First-principles data

According to r2SCAN molecular dynamics, the recoil ejection of F from the surface of initially bare Al(111), then modified (added F: 29.0 per nm²) (kick along the outward normal to the F atom, which has 2 F-Al bonds to the surface and is outermost, 0.83 nm² cell at 0 K, one trajectory after a recoil of 10.41 eV) (remark: the fragment may still share charge with the slab where its flight was stopped) has a kinetic energy of F along the surface normal at t = 5.35 fs of 9.08 eV, a kinetic energy of F along the surface normal at t = 11.3 fs of 6.84 eV, a kinetic energy of F along the surface normal at t = 16.98 fs of 5.23 eV, a kinetic energy of F along the surface normal at t = 24.87 fs of 3.82 eV, a kinetic energy of F along the surface normal at t = 34.03 fs of 2.87 eV and a kinetic energy of F along the surface normal at t = 42.61 fs of 2.36 eV.
According to r2SCAN molecular dynamics, the recoil ejection of F from the surface of reconstructed amorphous InGaZnO4 with OH, plus 0.9 HF per nm² (kick along the outward normal to the F atom, which has 1 F-Ga bond to the surface and lies 0.22 Å below the highest atom, 1.16 nm² cell at 0 K, one trajectory after a recoil of 5.699 eV) (remark: the fragment may still share charge with the slab where its flight was stopped; a learned potential made the glass) has a kinetic energy of F along the surface normal at t = 7.27 fs of 4.84 eV, a kinetic energy of F along the surface normal at t = 15.44 fs of 3.62 eV, a kinetic energy of F along the surface normal at t = 24.42 fs of 2.68 eV, a kinetic energy of F along the surface normal at t = 33.42 fs of 2.11 eV, a kinetic energy of F along the surface normal at t = 45.42 fs of 1.73 eV and a kinetic energy of F along the surface normal at t = 57.42 fs of 1.52 eV.